Calculated properties

DFT-PBEsol predicts that Ga3Au4La in P4/mmm has a density of states within about 0.2 eV of the Fermi level of 0.488 states/eV per atom.

DFT (LDA) predicts that Y2Mn3FeSi4 in P-4m2 (+4.5% shear strain between [001] and [110]) has a density of states within about 0.2 eV of the Fermi level of 0.533 states/eV per atom, a spin polarisation near the Fermi level of -9.20 % and a largest spin moment on one atom of 1.768 μB.

DFT-PBEsol predicts that Cu5Au2Ni in Pmmm (same cell size and shape as NiZn2Cu5) has a density of states within about 0.2 eV of the Fermi level of 0.376 states/eV per atom.

MS2 gives dhcp Al (biaxially strained by +1.5% in the (0001) plane) a density of states within about 0.2 eV of the Fermi level of 0.391 states/eV per atom, a mean Fermi velocity of 13.07 10⁵ m/s, an energy relative to the unstrained cell of 3.586 meV/atom and a mean in-plane stress, positive in tension of 1.827 GPa.